crystal & space group & case & method & result \\
\hline
Co2AgPd & P-6m2 & +0.8% uniaxial strain along [1-100] & MACE-MPA-0 (machine-learned potential) & energy relative to the unstrained cell 0.481 meV/atom; uniaxial stress, positive in tension 1.371 GPa \\
As2O2ClBr & - & nanosheet & DFT-PBEsol & mean distance to the nearest neighbour 2.097 Å; height between the outermost atoms 5.448 Å; lattice constant a 3.460 Å; lattice constant b 8.099 Å; mean distance from the As site to its 4 nearest neighbours 2.174 Å \\